Simulation summary

ordered CoIn<sub>0.2</sub>Al<sub>0.8</sub> (P4/mmm), (110) surface plane, thickness t = 6.0 Å by DFT-PBEsol => density of states N(E) averaged over approximately E<sub>F</sub> ± 0.2 eV 1.001 states/eV per atom
Y<sub>2</sub>MnAsO<sub>8</sub> (I-4m2), (100) surface plane, thickness t = 10.6 Å by optPBE-vdW => highest spin moment of any atom 1.551 Bohr magnetons
MnRhNiAl (F-43m) by vdW-DF-cx (remark: doubtful: it includes the strain energy of another functional's geometry) => formation energy -0.47 eV per atom
Y<sub>2</sub>RuCoSi<sub>2</sub> (P-4m2), neutral Y monovacancy (VY), 24-atom host supercell, chemical potentials taken from the elemental phases by PET-OMat-S (machine-learned potential) => ΔE<sub>f</sub> 2.93 eV
GaAl<sub>2</sub>As<sub>3</sub> (Pmn2<sub>1</sub>) by DFT (LDA) (remark: doubtful: it includes the strain energy of another functional's geometry) => formation energy -0.44 eV per atom
Rb2NaNiF6 (Fm-3m), (110) surface, 11.8 Å film by DFT-r2SCAN (remark: doubtful) => highest spin moment of any atom 2.116 Bohr magnetons
UCuBi<sub>2</sub> (P4/nmm), (100) surface plane, thickness t = 4.5 Å by DFT (LDA) (remark: not the ground state) => computed band gap E<sub>g</sub> 0.00 eV
CaCo2Sn2 (I4/mmm) by DFT-PBEsol => elastic constant C<sub>33</sub> 139.8 GPa, elastic constant C<sub>44</sub> 33.50 GPa, Voigt-Reuss-Hill Poisson ratio ν<sub>VRH</sub> 0.324, longitudinal wave speed c<sub>L</sub> in a polycrystal 4.438 km s⁻¹, transverse sound velocity v<sub>t</sub> of the polycrystalline aggregate 2.265 km s⁻¹, elastic Debye temperature θ<sub>D</sub> 281.5 K
CaCo6Sb4 (P-6m2), neutral Co vacancy (11-fold site), 33-atom cell by PBEsol+DMFT => largest paramagnetic-state d-shell local moment at long times 0.463 Bohr magnetons, largest instantaneous d-shell magnetic moment 1.474 Bohr magnetons
Sc<sub>3</sub>AuO<sub>6</sub> (P-1), (100) surface plane, thickness t = 9.6 Å by DFT-PBEsol => computed band gap E<sub>g</sub> 2.03 eV
Sc<sub>4</sub>ZrRu<sub>5</sub> (P4/mmm) by AM05 (remark: doubtful: it includes the strain energy of another functional's geometry) => formation energy -0.52 eV per atom
Ni<sub>6</sub>AuIn<sub>4</sub>Bi (P-6m2), substitutional Cd impurity at the In site (CdIn) (site 2 of 3), 1-in-12 replacement by DFT-r2SCAN => energy of substitution 0.65 eV
ordered Sr<sub>1.5</sub>Ca<sub>0.5</sub>Zn (P4/mmm), (110) surface plane, thickness t = 5.5 Å by DFT-HSE06 => work function 2.61 eV
HfCoSi (Pnma), substitutional W impurity at the Hf site (WHf), 1-in-8 replacement by r2SCAN+SOC (remark: doubtful: it includes the strain energy of another functional's geometry) => energy of substitution 1.30 eV
RhCoP (P4/nmm), (100) surface plane, thickness t = 14.0 Å by r2SCAN+rVV10 => work function 5.05 eV
LaRuIrB<sub>2</sub> (I-4m2) by PET-OMat-S (machine-learned potential) (remark: without LO-TO splitting) => highest optical phonon frequency at Γ 586 cm-1